compound & symmetry & system & theory & remark & result \\
\hline
monoclinic hafnium dioxide & - & S$_{\mathrm{O}}$ defect, at the O site with 3 Hf neighbors (average distance 2.08 Å), spin moment 0 μB in the +2 charge state and 1 μB in the +1 charge state & r2SCAN + one-dimensional multiphonon theory with HSE06 coupling & it has rearranged away from the named sites; one charge is never the lowest (negative U); the host also self-traps holes; such values missed their lab check badly, and real capture can be far faster & hole capture cross section by direct multiphonon emission at room temperature for the defect in charge state +1 3.7e-18 cm² \\
t-ZrO$_2$ (100) slab in vacuum (P42/nmc, 8 cation layers) & - & indices based on a 3.6 × 3.6 × 5.2 Å unit cell, +1.5% in-plane biaxial strain, no adsorbates & r2SCAN+rVV10 & this method missed its lab check; it may have no barrier to the lower form; only metastable & deviation of the cation interplanar spacing d_1,2 from its bulk value (planes indexed from the surface, averaged over the two film surfaces) -17.9 %; deviation of the cation interplanar spacing d_2,3 from its bulk value (planes indexed from the surface, averaged over the two film surfaces) 11.6 %; deviation of the cation interplanar spacing d_3,4 from its bulk value (planes indexed from the surface, averaged over the two film surfaces) -5.9 %; deviation of the cation interplanar spacing d_4,5 from its bulk value (planes indexed from the surface, averaged over the two film surfaces) 6.5 % \\
otherwise hydrogen-covered silicon (110) surface & - & reaction CH3* + H* → CH4(g) (recombinative desorption) at two bonded surface atoms (Si-CH3 and Si-H), slab model with a 1.25 nm² lateral cell & r2SCAN+rVV10 & not checked against measurements & ΔE$_{rxn}$ (separated products) 1.96 eV; surface reaction energy excluding product desorption 1.80 eV; ΔE$_{des}$ of the gaseous product 0.16 eV \\
amorphous phase of In-Ga-Zn-O with 2:1:2 cation stoichiometry & - & In atom (bonded to 4 O and 1 H; to 4 O without the defect; 2.05 Å from the defect) at interstitial H (charge -1; as H on metal; nearest metals Zn at 1.6 Å, In at 2.0 Å, Zn at 2.8 Å, Zn at 3.5 Å and Zn at 3.6 Å) & LAK on r2SCAN geometries & such values missed their lab check, which had only other elements; a learned potential made the glass; usually not the lowest form at this charge & QCC C_Q for In-115 258 MHz \\
NH$_2$ on Rh(111) with 4.0 preadsorbed NH per nm² & - & slab area 1.01 × 10⁻¹⁴ cm² per cell & RPBE//rev-vdW-DF2 & the same calculation in rev-vdW-DF2 missed its lab check on clean surfaces & formation energy relative to NH$_3$(g) and H$_2$(g) 0.37 eV; change in adsorption energy relative to the clean surface (positive = weaker binding) 0.29 eV \\
α-aluminium oxide & R$\bar{3}$c & C$_{\mathrm{O}}$ defect, using elemental reference phases for the atomic chemical potentials & HSE06 hybrid DFT & not checked against measurements & formation energy for E$_F$ in the middle of the band gap 9.57 eV; thermodynamically stable charge state at E$_F$ = E$_{VBM}$ + E$_g$/2 -1 e; formation energy at the VBM for charge state +4 -1.52 eV; formation energy at the VBM for charge state 0 9.88 eV; formation energy at the VBM for charge state -1 13.62 eV; formation energy at the VBM for charge state -2 19.18 eV \\
SiH$_2$Cl adsorbed on C49 TiSi$_2$(021) with Si termination (a < c < b setting) & - & - & RPBE//rev-vdW-DF2 & the same calculation in rev-vdW-DF2 missed its lab check & formation energy taking SiH$_4$(g), HCl(g) and H$_2$(g) as reference states -1.04 eV \\
the gas-phase dissociation Fe(CO)4(CNMe) → Fe(CO)4 + CNMe & - & CNMe: methyl isocyanide & r2SCAN-D4//ωB97X-D3(BJ) & not checked against measurements; the double hybrid and the other functionals disagree; a ground state's spin is unsure & D_0 2.06 eV \\
hydrogen-free a-SiOC containing 9 at.% carbon (Si$_{42}$C$_{10}$O$_{64}$ cell) & - & one NH3 molecule & transition-state theory on r2SCAN+rVV10 & not checked against measurements; the glass is a bond-switching model; may hold only below about 10^-3 Pa; for the intact gas, which may also react with the glass; uncertain by an order of magnitude or more; a real film may be far more permeable; in some cells a lower path may be missing & log10 P (P in mol m⁻¹ s⁻¹ Pa⁻¹, dilute gas, 25 °C, median of 5 cells) -20.8 \\
GaN:Te (P6₃mc) with [Te] = 9.2×10²⁰ cm⁻³ (2.08% of N sites) & - & neutral dopants on a regular lattice, r2SCAN cell of the dopant-free crystal, SOC off & r2SCAN meta-GGA & not checked against measurements & Fermi level position with respect to the conduction band edge (E$_F$ − E$_c$) 1.135 eV \\
the second transition state in the aqueous cleavage of the Si-N bond of Si(NH2)3-N(SiH3)2 (a cluster model of silicon nitride) by water (helped by NH4⁺) & - & 3 further explicit waters, etchant at 1 mol/L, associative path; at this point: H transfer & ωB97M-V/SMD//B3LYP-D4 & - & Si-N Wiberg bond order (bond to the leaving group) 0.65; net atomic charge of the silicon centre from intrinsic atomic orbitals 1.72 e; IAO atomic charge on the departing N atom -1.33 e \\
bare Co(0001) surface & - & reaction C2H3O2* → C2H3O* + O* at a full inhibitor layer of acetic acid (bound by AcOH → C2H3O2* + ½ H2; 6.8 per nm²), 1.47 nm² of surface per supercell & transition-state theory on rev-vdW-DF2//r2SCAN+rVV10 & r2SCAN+rVV10 missed its lab check on layers' densities and losses; other bonds change too & forward Arrhenius activation energy at 250 °C 1.00 eV; log10(k$_f$/s⁻¹) at 250 °C 3.6; log10 of the forward rate per site in s⁻¹ at 250 °C, ignoring the reverse reaction 3.6 \\